formula	system	method	work function [eV]
(0001) 2H-germanium surface	H-capped slab of thickness 16.8 Å	GGA-PBEsol	4.15